First-principles data

Y6Pd5Cu in Cmmm was studied in DFT (r2SCAN), where its volume per atom equals 21 A^3/atom. Within DFT (r2SCAN), Ti5Ga2Al in No. 139 is found to have an Al 3p orbital occupancy per atom of 2.6 and an occupied Al 3p band center relative to the Fermi level of -2.43 eV. Within DFT (r2SCAN), Cr2Ni5Rh in Immm is found to have a CIE 1976 lightness of 84, a redness (a*) of -1, a CIE 1976 b* coordinate of 3 and a chroma in the CIE L*a*b* colour space of 4. SrLaCuGaO5 in No. 9 was studied in DFT (r2SCAN), where its electron effective mass m* equals 1.30 m0. beta-MgAgSb was studied in DFT (r2SCAN), where its imaginary part of the interband dielectric function at 3 eV equals 26 and its imaginary part of the interband dielectric function at 5 eV equals 6.4. Within r2SCAN+U, Cu2Cl3 in No. 9 is found to have a total magnetic moment per atom of 0.2 μ_B/atom. Within DFT (r2SCAN), Rb2K2V2O7 in C2/m is found to have an E_above_hull of 0.0 meV atom⁻¹, a cohesive energy of the solid of 4.97 eV per atom and a theoretical density of 3.27 g/cm^3. Within DFT (r2SCAN), CaCoPdSi2 in I-4m2 is found to have a Co 3d orbital occupancy per atom of 7.9, an occupied Co 3d band center relative to the Fermi level of -2.04 eV, a Pd 4d orbital occupancy per atom of 9.3, an occupied Pd 4d band center relative to the Fermi level of -4.38 eV, a Si 3p orbital occupancy per atom of 3.2 and an occupied Si 3p band center relative to the Fermi level of -3.41 eV. Within DFT (r2SCAN), FeCo4Ni4 in No. 139 is found to have a formation energy per atom of 0.0 eV per atom. SrCu3Se3 in No. 148 was studied in DFT (r2SCAN), where its zz component of the Sr electric-field-gradient tensor in its principal axis system equals -2.46 ×10²¹ V/m², its Sr quadrupolar asymmetry parameter ηQ equals 0.00, its magnitude of the Sr quadrupole coupling constant equals 18.2 MHz, its position of the highest-frequency peak in the strontium NQR spectrum equals 3.03 MHz, its zz component of the Cu electric-field-gradient tensor in its principal axis system equals 0.74 ×10²¹ V/m² and its Cu quadrupolar asymmetry parameter ηQ equals 0.84. Ca5Zn3 in P4/mmm was studied in DFT (r2SCAN) (remark: metallic, and in good metals electrons carry most of the heat), where its B/G ratio equals 1.47, its compressional wave velocity equals 4.33 km s⁻¹, its shear wave velocity equals 2.59 km s⁻¹, its mean sound speed equals 2.87 km s⁻¹, its ΘD equals 278 K and its lower limit of lattice thermal conductivity equals 0.56 W/mK. Within DFT (r2SCAN), BaRhGa3 in Imma is found to have a Ga 4p orbital occupancy per atom of 2.2 and an occupied Ga 4p band center relative to the Fermi level of -3.05 eV. Zr2BiP in No. 160 was studied in DFT (r2SCAN), where its Zr 4d projected DOS at the Fermi level (states/eV per Zr atom) equals 0.16, its Bi 6s projected DOS at the Fermi level (states/eV per Bi atom) equals 0.001, its Bi 6p projected DOS at the Fermi level (states/eV per Bi atom) equals 0.026 and its P 3p projected DOS at the Fermi level (states/eV per P atom) equals 0.008. TlCm3O6 in No. 36 was studied in r2SCAN shifted to the HSE06 gap, where its computed absorption onset energy minus bandgap equals 0.32 eV, its lowest photon energy with direct absorption coefficient α_dir ≥ 10 μm⁻¹ equals 3.43 eV, its direct optical absorption coefficient α at λ = 589 nm equals 0.49 per μm and its ideal solar cell efficiency η (thickness L = 0.5 μm, direct absorption) equals 17.0 %. Within DFT (r2SCAN), Sc3FeGa5 in No. 38 is found to have a first-neighbor distance r(Fe–Ga) of 2.48 Å, a distance between nearest gallium atoms of 2.59 Å and a first-neighbor distance r(Sc–Ga) of 2.78 Å. Within DFT (r2SCAN), Zr5Al3P in No. 193 is found to have a zz component of the Al electric-field-gradient tensor in its principal axis system of 1.54 ×10²¹ V/m², an Al quadrupolar asymmetry parameter ηQ of 0.63, a magnitude of the Al quadrupole coupling constant of 5.47 MHz, a position of the highest-frequency peak in the aluminum NQR spectrum of 1.54 MHz, a zz component of the P electric-field-gradient tensor in its principal axis system of 1.82 ×10²¹ V/m² and a P quadrupolar asymmetry parameter ηQ of 0.00. YZr5Al3 in No. 193 was studied in DFT (r2SCAN), where its first-neighbor distance r(Zr–Al) equals 2.79 Å, its distance between nearest yttrium atoms equals 3.01 Å and its distance between nearest zirconium atoms equals 3.01 Å. HgPuV2O8 in No. 12 was studied in DFT (r2SCAN), where its volume per atom equals 17 A^3/atom. Within hybrid DFT (HSE06), C16H28CoN2O8 in P-1 is found to have a computed lowest direct bandgap of 4.86 eV. La2Rh3InGe4 in P-4m2 was studied in DFT (r2SCAN), where its K0 equals 120 GPa. BaYAuSi3 in No. 69 was studied in DFT (r2SCAN), where its Ba 5p orbital occupancy per atom equals 6.0, its occupied Ba 5p band center relative to the Fermi level equals -13.24 eV, its Y 4d orbital occupancy per atom equals 2.0, its occupied Y 4d band center relative to the Fermi level equals -2.21 eV, its Au 5d orbital occupancy per atom equals 9.6 and its occupied Au 5d band center relative to the Fermi level equals -5.73 eV. HfNi2B4 in No. 71 was studied in DFT (r2SCAN), where its total magnetic moment per atom equals 0.1 μ_B/atom. Within r2SCAN+U, YCu2F6 in C2/m is found to have a magnetization of 0.096 T and a spin polarization at the Fermi level of -100 %. Within DFT (r2SCAN), Th3CmO8 in No. 166 is found to have a Cm 5f orbital occupancy per atom of 6.8, a Cm 5f band centre vs. EF (occupied states) of -1.82 eV, an O 2p orbital occupancy per atom of 4.7 and an occupied O 2p band center relative to the Fermi level of -2.26 eV.